Computed values

Crystal	Space group	System	Functional	Remark	Result
m-HfO2(001) on a-SiO2	-	Si atom (bonded to 4 O at 1.60 to 1.64 Å; 7.7 Å from the defect's centre; 4.8 Å into the amorphous SiO2 from the other interface) at interstitial H (charge +1; 1.3 Å into the amorphous SiO2 from the interface) in a stack	r²SCAN ΔSCF on HSE06 geometries	atoms' shifts narrowly missed their lab check; one small model of the interface; the frozen core made Si's shifts 12% too large in test molecules	core-level Si 2p binding-energy shift (relative to the mean line inside the amorphous SiO2 without the defect) -0.10 eV
amorphous In-Ga-Zn oxide (In:Ga:Zn = 1:3:2)	-	Ga atom (bonded to 5 O; to 4 O without the defect; 2.92 Å from the defect) at an O vacancy (charge +2; the missing O was bonded to 2 Ga and 1 Zn; nearest metals Ga at 2.0 Å, Zn at 2.2 Å, Ga at 2.2 Å, Ga at 2.9 Å and Ga at 2.9 Å)	r²SCAN	such values missed their lab check; a learned potential made the glass	quadrupole coupling C_Q of ⁷¹Ga -21.0 MHz; field-gradient asymmetry η 0.73
substitutional Co on Ni sites at the (101) twin boundary of MnP-type NiSi	-	Γ = 1/1.01 atoms/nm²	RPBE	not checked against measurements	segregation energy from a substitutional site in bulk NiSi (negative if bound) (most stable site) 0.07 eV
Al(CH3CH(CH2)CH3)3 adsorbed on Al-terminated RuAl(100) precovered with 1.2 dmbd per nm²	-	1.61 nm² cell, dmbd: 2,3-dimethylbutadiene	rev-vdW-DF2	this method missed its lab check on clean surfaces; it binds differently on the clean surface	change in adsorption energy from the clean surface (positive if weaker) 0.60 eV
amorphous In-Zn mixed oxide with a molar In-to-Zn ratio of 1:3	-	O atom (bonded to 2 In and 2 Zn; to 1 In and 3 Zn without the defect; 2.81 Å from the defect) at an O vacancy holding one H (charge -1; as H on metal; the missing O was bonded to 1 In and 3 Zn; nearest metals Zn at 1.9 Å, Zn at 2.1 Å, Zn at 2.1 Å, In at 2.2 Å and Zn at 3.1 Å)	r²SCAN	not checked against measurements; a learned potential made the glass; it may ionize in a larger cell; metals trap two of the electrons, and in HSE06 such forms are almost never as stable as charge +1; without the cell's charged background, about 0.2 eV higher per unit of positive charge; with the core hole its sign may differ	initial-state O 1s binding-energy shift (relative to its element's mean in the defect-free film) -0.50 eV; initial-state O 1s binding-energy shift (relative to the same atom without the defect) 0.03 eV
Si₂Ge≡Si• centre near the HfO2/SiO2/Si0.75Ge0.25(001) interface, Si0.75Ge0.25 pseudomorphically strained to Si	-	0.4 Å into the Si0.75Ge0.25 from interface 1, the upper (001) face of Si0.75Ge0.25 against SiO2, total charge 0, reaction: Si-H + H2O → Si-OH + H2	HISS	one path at one site in one model; the products have a lower arrangement; not checked against measurements	energy of the final state relative to the neutral passivated site alone and H2O in the gas 0.01 eV
cubic boron arsenide	F-43m	H_{i}–Si_{As} pair, lowest-energy configuration for each charge state	DD-r²SCAN	the pair may not be bound; not checked against measurements	relaxation volume (charge -2, Fermi level at the valence band top) 4.9 Å³; relaxation volume (charge -2, Fermi level at the conduction band bottom) 7.0 Å³; slope of the formation energy with tensile biaxial strain in the (001) plane (charge -2, Fermi level at the valence band top, minimum over orientations) -70 meV/%; slope of the formation energy with tensile biaxial strain in the (001) plane (charge -2, Fermi level at the valence band top, maximum over orientations) -68 meV/%; slope of the formation energy with tensile strain under uniaxial stress along [110] (charge -2, Fermi level at the valence band top, minimum over orientations) -59 meV/%; slope of the formation energy with tensile strain under uniaxial stress along [110] (charge -2, Fermi level at the valence band top, maximum over orientations) -8 meV/%
(-111) surface of monoclinic HfO2, originally clean, then dosed with 3.1 HF per nm²	-	recoil ejection of HfF from the surface, entire HfF fragment knocked perpendicularly away from the surface, initially held by 5 Hf–O bonds with its Hf atom 2.23 Å lower than the highest atom, lateral cell area 1.31 nm², 0 K	r²SCAN	-	mean length of its Hf-O bonds to the surface (before the kick) 2.08 Å; Hf-F bond length within the group (before the kick) 2.00 Å; total Bader charge of the group (before the kick) 1.87 e; Bader charge of the kicked Hf (before the kick) 2.62 e; mean Bader charge of the O bonded to it (before the kick) -1.31 e
bixbyite In2O3	Ia-3	Zn on In's site next to Zr on In's site, charge +1, spin 1/2, on the In site with 6 O at a mean 2.19 Å and the In site with 6 O at a mean 2.19 Å, about C1 symmetry, nucleus: O with 3 In at 2.17 to 2.27 Å, with the most spin	r²SCAN on HSE06 geometries	in a test radical the isotropic part was over 25% off the all-electron value	isotropic ¹⁷O hyperfine coupling a -88.6 MHz; axial ¹⁷O hyperfine coupling b (A∥ = a + 2b) -109 MHz
NbAl3	I4/mmm	Sc migration by the vacancy mechanism, on Al's site, paired with a vacancy of Al	PBEsol on r²SCAN geometries	the same calculation in r2SCAN missed its lab check	activation energy of diffusion at a fixed vacancy concentration 1.19 eV
Si–N bond cleavage in Si(NHSiH3)(NH2)2-NH2 (a silicon nitride cluster model) by OH⁻ with N(CH3)4⁺ in aqueous solution	-	associative mechanism, 3 additional explicit waters, preformed etchant complex at 1 mol/L	ωB97M-V/SMD//B3LYP-D4	this method missed its lab check	electronic energy of the reactant complex relative to the separated reactants -42.3 kJ/mol; electronic energy of the first transition state relative to the separated reactants (Si-O forms) -0.3 kJ/mol; electronic energy of the first intermediate relative to the separated reactants (adduct) -42.7 kJ/mol; electronic energy of the second transition state relative to the separated reactants (H transfer) -38.8 kJ/mol; electronic energy of the second intermediate relative to the separated reactants (adduct) -65.2 kJ/mol; electronic energy of the third intermediate relative to the separated reactants (adduct) -60.4 kJ/mol
rock salt GaN with Be on 8.33% of the cation sites and Ti on 8.33% of the cation sites	-	stress-free, one quasi-random Ga40Be4Ti4N48 cell	r²SCAN+rVV10	-	volume per cation site 18.63 Å³
adsorbate-free Co (0001) facet	-	C atom (in C6H6N; bonded to H and 2 C, and to 2 Co of the surface) of the adsorbed product of the step aniline → NHPh* + H* (aniline dissociates at a bond to H), θ = 1.19 nm⁻²	r²SCAN ΔSCF on r²SCAN+rVV10 geometries	not checked against measurements; the product may have lower forms	core-level C 1s binding-energy shift (relative to C bonded to H and 2 C in gaseous aniline, C-C 1.39 to 1.40 Å, after adding the adsorbate-free surface's work function) -0.15 eV; initial-state part of the C 1s shift (relative to C bonded to H and 2 C in gaseous aniline, C-C 1.39 to 1.40 Å, after adding the adsorbate-free surface's work function) 2.66 eV; final-state (screening) part of the C 1s shift (relative to C bonded to H and 2 C in gaseous aniline, C-C 1.39 to 1.40 Å, after adding the adsorbate-free surface's work function) -2.81 eV
clean Si0.25Ge0.75(001) (2 × 1)	-	band of the Si-H stretch of SiH bonded to two Ge and Si (one mode per cell) at the reacting site after the step SiH3CH3(g) → SiH2CH3* + H* (at the two atoms of one dimer (bare Si and bare Si)), 2.5 nm² supercell	rev-vdW-DF2	the product may have lower forms	harmonic wavenumber 2063 cm-1
monoclinic gallia	-	Li_{Ga}–In_{Ga} pair, charge -1, spin 1/2, on the Ga site with 4 O at a mean 1.84 Å and the Ga site with 6 O at a mean 2.00 Å, about C1 symmetry, nucleus: In with 6 O at 2.06 to 2.21 Å, part of the defect, 2.17 Å from the atom with the most spin	HSE	the isotropic part lacks core polarization	principal ¹¹⁵In hyperfine value (smallest in size) -96.9 MHz; principal ¹¹⁵In hyperfine value (middle in size) -98.5 MHz; principal ¹¹⁵In hyperfine value (largest in size) -107 MHz
amorphous Ga-Zn mixed oxide with a molar Ga-to-Zn ratio of 1:1	-	O atom (bonded to 2 Ga and 1 Zn; 2.41 Å from the defect) at interstitial H (charge -1; as a hydroxyl; nearest metals Zn at 2.4 Å, Zn at 2.5 Å, Ga at 2.6 Å, Ga at 2.8 Å and Zn at 3.0 Å)	r²SCAN	such values missed their lab check; a learned potential made the glass; metals trap two of the electrons; includes a lasting rearrangement of the glass	quadrupole coupling C_Q of ¹⁷O 4.96 MHz; field-gradient asymmetry η 0.40
dissociation of adsorbed HCOOH to adsorbed HCO and OH on the Ru(0001) surface with CH2CHCHCH2 preadsorbed at a coverage of 2.0 nm⁻²	-	1.02 nm² surface supercell	rev-vdW-DF2	-	C-O distance in the transition state (breaking bond) 1.94 Å; magnitude of the transition state's imaginary frequency (rigid slab) 275 cm-1; net Bader charge on the adsorbate in the transition state -0.82 e; zero-point correction to the forward barrier -0.04 eV
V_As with 2 F added near the interface of Al2O3 on As-terminated In0.5Ga0.5As(001)	-	depth 1.1 Å in the In0.5Ga0.5As, upper As-terminated (001) face against Al2O3, interface 1	r²SCAN	one site in one model; not checked against measurements	binding energy (positive if bound) relative to 2 separate atoms of interstitial F 8.6 Å into the In0.5Ga0.5As (Fermi level at the VBM of In0.5Ga0.5As) 5.05 eV; binding energy (positive if bound) relative to 2 separate atoms of interstitial F 8.6 Å into the In0.5Ga0.5As (Fermi level at mid-gap of In0.5Ga0.5As) 4.86 eV; binding energy (positive if bound) relative to 2 separate atoms of interstitial F 8.6 Å into the In0.5Ga0.5As (Fermi level at the CBM of In0.5Ga0.5As) 4.66 eV
the reaction NH3* + Br* → NH2* + HBr* on Si/Ti-terminated C54-TiSi2(131) (axes a < b < c)	-	-	optB88-vdW//rev-vdW-DF2	not checked against measurements	reaction energy (each species adsorbed separately) 1.79 eV
rhombohedral barium titanium oxide	-	point defect Si_{O}	r²SCAN	this charge state isn't settled	distance from the Si atom to its nearest neighbour, Ti (charge -2) 2.24 Å; displacement of the Si atom from the lattice site (charge -2) 0.06 Å
amorphous Ga-Zn mixed oxide with a molar Ga-to-Zn ratio of 5:1	-	O atom (bonded to 3 Ga; 2.39 Å from the defect) at interstitial H (charge +1; as a hydroxyl; nearest metals Ga at 2.4 Å, Ga at 2.5 Å, Ga at 2.9 Å, Ga at 3.0 Å and Ga at 3.0 Å)	LAK on r²SCAN geometries	such values missed their lab check; a learned potential made the glass	quadrupole coupling C_Q of ¹⁷O -3.56 MHz
bare zinc-blende ZnS(110)	-	Si atom (in Cl3Si; bonded to 3 Cl, and to S of the surface) of reacted SiCl4 (split into Cl3Si (on S and Zn) and Cl (on Zn)), θ = 0.82 nm⁻²	r²SCAN ΔSCF on r²SCAN+rVV10 geometries	not checked against measurements; other products may be lower	core-level Si 2p3/2 binding-energy shift (relative to Si bonded to 4 Cl in gaseous SiCl4) -2.13 eV; initial-state part of the Si 2p3/2 shift (relative to Si bonded to 4 Cl in gaseous SiCl4) -0.64 eV; final-state (screening) part of the Si 2p3/2 shift (relative to Si bonded to 4 Cl in gaseous SiCl4) -1.49 eV
luzonite Ga3AlAs4	-	point defect C_{Al}, ordered alloy, under the most favorable growth conditions for the defect, Δμ_C = 0 eV and Δμ_Al = -1.25 eV relative to the elemental phases	r²SCAN with HSE06 band edges	not checked against measurements	formation energy with Fermi level at valence band top (charge +1) 3.11 eV; formation energy with Fermi level at valence band top (charge 0) 4.27 eV; formation energy with Fermi level at valence band top (charge -1) 5.60 eV; formation energy with Fermi level at valence band top (charge -2) 7.83 eV; formation energy with Fermi level in mid gap 3.95 eV
GaP	F-43m	in shear on (111) along [1-10], other stresses relaxed	r²SCAN	-	distance between the Ga-P neighbours that the load stretches most (at 38.5% shear strain) 2.483 Å
bulk SiGe (F-43m) in which 1.56% of the silicon sites are occupied by thallium (impurity density 3.7×10²⁰ cm⁻³)	-	ordered-alloy model without spin-orbit coupling, periodic arrangement of neutral dopant atoms, undoped bulk r2SCAN cell dimensions	r²SCAN	not checked against measurements	computed band gap of the undoped host 0.774 eV
W at the Σ9 (114)[1-10] symmetric tilt grain boundary in fcc Rh	-	0.82 at/nm² of solute	GGA-PBEsol	the same calculation in r2SCAN missed its lab check	segregation energy from its most stable site in bulk Rh (negative if bound) (most stable site) -0.19 eV
zincite (zinc(II) oxide)	-	point defect S_{O}, charge +1, spin 1/2, about C1 symmetry, nucleus: Zn with 3 O at 1.93 to 1.94 Å and 1 S at 2.28 Å, 2.28 Å from the atom with the most spin, the higher in isotropic coupling's size of 2 such	HSE	this charge is never the stable one; not fully relaxed; probably depends on the cell's size; sensitive to the k-mesh	quadrupole coupling eQVzz/h of ⁶⁷Zn 27.1 MHz; field-gradient asymmetry η 0.29; net spin on the atom (in its Voronoi cell) 0.032 electrons; net s spin on the atom (in its PAW sphere) -0.006 electrons; net p spin on the atom (in its PAW sphere) 0.006 electrons; net d spin on the atom (in its PAW sphere) 0.029 electrons
HfO2/Si(001) interface	-	O atom (bonded to 2 Hf at 1.90 to 2.03 Å with an angle of 127°; 4.1 Å from the defect's centre; 2.4 Å into the amorphous HfO2 from the interface) at an O vacancy (charge +1; spin moment 1 μB; 3.2 Å into the amorphous HfO2 from the interface) in a stack	PBEsol ΔSCF on HSE06 geometries	atoms' shifts narrowly missed their lab check; one small model of the interface	final-state (screening) part of the O 1s shift (relative to the mean line inside the amorphous HfO2 without the defect) -0.30 eV
the gas-phase protolysis Ta(CH3O)5 + HCl → Ta(CH3O)4Cl + CH3OH	-	-	PBE0-D3(BJ)//ωB97X-D3(BJ)	the same calculation in ωB97M-V missed its lab check on activation energies	activation enthalpy at 298 K (from separated reactants, singlet path) -35.3 kJ/mol
the reaction SiH3CH3* → SiH2CH3* + H* on Co/Si-terminated CoSi(100) precovered with 1.9 (EtCp) per nm²	-	1.56 nm² cell	rev-vdW-DF2	not checked against measurements; it may split as it lands	reaction energy (each species adsorbed separately) -0.34 eV
beta-silicon nitride	P63/m	point defect Ag_{i}, charge 0, spin 1/2, about C3h symmetry, nucleus: N with 3 Si at 1.73 to 1.74 Å, 5.42 Å from the atom with the most spin, mean of 6 alike	PBEsol on HSE06 geometries	-	isotropic ¹⁴N hyperfine coupling a 2.29 MHz; axial ¹⁴N hyperfine coupling b (A∥ = a + 2b) 0.10 MHz; quadrupole coupling eQVzz/h of ¹⁴N -2.21 MHz; net spin on the atom (in its Voronoi cell) 0.004 electrons
bare Si0.5Ge0.5(100), with buckled dimers (p(2×2))	-	C atom (in C2H6Ga; bonded to 3 H and Ga; one of 2 alike) of reacted GaMe3 (split into C2H6Ga (on Ge) and CH3 (on Si)), coverage 0.82 per nm²	PBEsol ΔSCF on r²SCAN+rVV10 geometries	not checked against measurements; one random arrangement of the alloy; other products may be lower	core-level C 1s binding-energy shift (relative to C bonded to 3 H and Ga in gaseous GaMe3) -0.89 eV